Computed values

Q: What does r2SCAN meta-GGA give for a tetragonal TiTaRe2(111) slab [P4/mmm]?
A: The surface energy is 3.26 J/m².

Q: What does r2SCAN meta-GGA give for NaGa3(N3)N3 [Pmn21]?
A: The volume is 12.0 Å³ per atom.

Q: What does r2SCAN meta-GGA give for a tetragonal Cd2AuAlS4(101) slab [I-42m]?
A: The surface energy is 0.32 J/m².

Q: What does r2SCAN+rVV10 give for TlGaO2 [I-42d]?
A: The energy of formation is -1.57 eV per atom.